Simulation summary

tetragonal Pd3CrTi4 (space group P4/mmm); r²SCAN; ρλ along the worst axis 19.6 ×10⁻¹⁶ Ω m²; spin polarization P of the electric current -6 %
ScAu4Si2 (space group Cmmm); r²SCAN; ρλ along the worst axis 16.5 ×10⁻¹⁶ Ω m²
orthorhombic MgB (space group Fmmm); r²SCAN; ρλ along the worst axis 20.9 ×10⁻¹⁶ Ω m²
monoclinic Ga2In4Mg3 (space group C2/c); r²SCAN; ρλ along the worst axis 18.0 ×10⁻¹⁶ Ω m²